{"compound": "rock-salt magnesium oxide", "system": "interstitial O, charge -1, spin 1/2, about D3d symmetry, nucleus: Mg with 6 O at 2.11 to 2.17 Å, 2.63 Å from the atom with the most spin, mean of 2 alike", "method": "r2SCAN on HSE06 geometries", "remark": "this charge is never the stable one; the isotropic part lacks core polarization", "isotropic HFCC of magnesium-25 [MHz]": 0.72, "anisotropic ²⁵Mg hyperfine coupling constant b (A∥ = a + 2b) [MHz]": -0.22}